{"compound": "Fe1 Mn1 S3", "space_group": "P2₁/m", "system": "(010) surface, film thickness 8.1 Å", "method": "DFT-HSE06", "remark": "doubtful", "work function [eV]": 5.35}
{"compound": "Au9 Mg2", "space_group": "C2/m", "system": "(001) surface, film thickness 6.2 Å", "method": "WC", "remark": "doubtful: it includes the strain energy of another functional's geometry", "γ_surf [J/m2]": 1.56}
{"compound": "Au1 Ba1 Pd2", "space_group": "R-3m", "method": "PET-OMat-S (machine-learned potential)", "C44 [GPa]": 5.88, "νH": 0.319}
{"compound": "As1 Ba2 Bi1 Hg1", "space_group": "Cmc2₁", "system": "(100) surface, film thickness 4.8 Å", "method": "HSE12", "CBM depth below vacuum [eV]": 1.56}
{"compound": "Hf3 Mo4 N4 Ti1", "space_group": "I4mm", "method": "DFT-r2SCAN", "N(E) within ~0.4 eV of EF [states/eV per atom]": 0.435, "polycrystalline shear modulus in the Voigt-Reuss-Hill approximation [GPa]": 150.5, "polycrystalline Young's modulus (Hill) [GPa]": 379.9, "energy of mixing ΔE_mix (reference states: HfMoN and TiMoN, both in space group P4/nmm) [meV/atom]": 13.28, "νH": 0.262, "vL (polycrystal) [km s⁻¹]": 6.508}
{"compound": "Ag6 Cs1 Rb1 S4", "space_group": "C2/m", "method": "DFT-r2SCAN", "elastic Debye temperature θD [K]": 136.4}
{"compound": "monoclinic Ga₂S₃", "space_group": "Cc", "system": "Ta_Ga defect (site 2 of 2), 1 out of 12", "method": "DFT-PBEsol", "substitution energy E_sub [eV]": 1.67}
{"compound": "Mg1 O3 V1", "space_group": "Cmcm", "system": "Sb_V defect, 1 out of 6", "method": "DFT-PBEsol", "net spin magnetization integrated over the cell [μ_B]": 4, "max. atomic spin moment ms [μ_B]": 0.766}
{"compound": "MgLa3AlS7", "space_group": "P63", "system": "P substituting for S (site 3 of 3), 1 in 14", "method": "DFT-PBEsol", "net spin magnetization integrated over the cell [μ_B]": 1, "max. atomic spin moment ms [μ_B]": 0.367}
{"compound": "C5 Ta2 W1 Zr2", "space_group": "C2/m", "system": "neutral V_Zr defect, 30-atom cell, μi = μi(pure element)", "method": "r2SCAN+rVV10+SOC", "remark": "doubtful: it includes the strain energy of another functional's geometry", "formation energy [eV]": 5.73}
{"compound": "FeNi2InC", "space_group": "P4/mmm", "system": "neutral In-on-Fe antisite, 30-atom cell, from the pure elements", "method": "PET-OMat-S (machine-learned potential)", "remark": "not the ground state", "formation energy [eV]": 3.54}
{"compound": "C1 Ge2 La2 Mn2", "space_group": "C2/m", "system": "(010) surface, film thickness 6.1 Å", "method": "DFT-HSE06", "theoretical band gap Eg [eV]": 0.00}